Computed values

Calculations on [PbCl(OH)(H2O)2](aq) (four-coordinate seesaw, total spin 0) with ωB97M-V/SMD//B3LYP-D4 with no outer waters yield a Wiberg bond order from Pb to Cl of 0.56, a Wiberg bond order from Pb to hydroxide of 0.57 and a Wiberg bond order from Pb to water of 0.18.